Computed values

GGA-PBEsol predicts that the (100) surface of Ru2CoNiAl4 [I4/mmm] (8.3 Å film) has a work function φ of 4.9 eV. TM gives the (100) facet of MoPt₅ [Cmmm, orthorhombic] (film thickness 7.8 Å) a work function φ of 5.3 eV. r2SCAN+SOC gives the (110) facet of Mg₄Au₃Ga [P4/mmm, tetragonal] (film thickness 9.3 Å) a work function φ of 4.0 eV. HSE gives the (101̄0) facet of Mg₃Pd₂Ag₃ [P6̄2m, hexagonal] (film thickness 18.8 Å) a work function φ of 4.0 eV. HSE predicts that a slab model of the (101̄1) surface of MgSnP (film thickness ~8 Å, plane indexed on the ordered lattice) has a work function φ of 4.3 eV. HSE gives the (100) facet of Ti₈Si [I4/mmm, tetragonal] (film thickness 4.3 Å) a work function φ of 3.5 eV. r²SCAN predicts that the (100) facet of LaRh₄Ge₂ [P4₂/mnm, tetragonal] (film thickness 11.6 Å) has a work function φ of 4.5 eV. GGA-PBEsol predicts that the (110) facet of MgTiAuAg [F4̄3m, cubic] (film thickness 9.1 Å) has a work function φ of 4.2 eV. GGA-PBEsol predicts that the (112̄0) facet of NiCo₂Ge₂ [P6̄m2, hexagonal] (film thickness 5.8 Å) (remark: not the ground state) has a work function φ of 4.9 eV. LDA gives the (001) surface of Nb3Al2C [P4132] (8.8 Å film) a work function φ of 4.2 eV. HSEsol predicts that the (100) facet of CaRhBi [Pnma, orthorhombic] (film thickness 14.6 Å) (remark: doubtful: this k-mesh is coarse for a metal) has a work function φ of 4.2 eV. vdW-DF3-opt2 gives a freestanding sheet of ordered Hf₀.₈Zr₀.₂S₀.₂Te₁.₈ [Cm, monoclinic] (2-layer stack) a work function φ of 5.0 eV. r2SCAN+SOC gives the (112̄0) facet of ScAuIn [P6̄m2, hexagonal] (film thickness 4.7 Å) a work function φ of 4.1 eV. GGA-PBEsol predicts that the (112̄0) facet of AgCu₃Al₂ [P3m1, trigonal] (film thickness 6.9 Å) has a work function φ of 4.3 eV. optB88-vdW gives the (010) facet of Y₆As₅Bi [C2/m, monoclinic] (film thickness 18.6 Å) a work function φ of 3.9 eV. GGA-PBEsol gives the (100) facet of ZrPd₅Ag₂ [I4/mmm, tetragonal] (film thickness 10.1 Å) a work function φ of 4.6 eV. MS0 predicts that the (101) facet of Sr₂Sb₂Te [I4/mmm, tetragonal] (film thickness 16.6 Å) has a work function φ of 2.7 eV. TM gives the (100) facet of KMnTe₂ [I4̄m2, tetragonal] (film thickness 6.4 Å) (remark: doubtful) a work function φ of 3.8 eV. r²SCAN predicts that the (101) facet of TiV₃ [P4/nmm, tetragonal] (film thickness 8.7 Å) has a work function φ of 3.7 eV. HSE predicts that the (110) facet of ScHfRuCo [P4mm, tetragonal] (film thickness 6.7 Å) (remark: doubtful) has a work function φ of 4.3 eV. HSE predicts that the (100) facet of YNiAl₂ [Cmmm, orthorhombic] (film thickness 6.2 Å) has a work function φ of 4.1 eV. HSE predicts that the (010) surface of NbCuSn [Pnma] (7.8 Å film) has a work function φ of 4.2 eV. r2SCAN+rVV10 predicts that the (100) surface of CaMnIrGe2 [I-4m2] (4.0 Å film) has a work function φ of 3.7 eV. SG4 gives the (110) facet of Ni₄ZnAl₃ [P4/mmm, tetragonal] (film thickness 6.1 Å) a work function φ of 4.7 eV.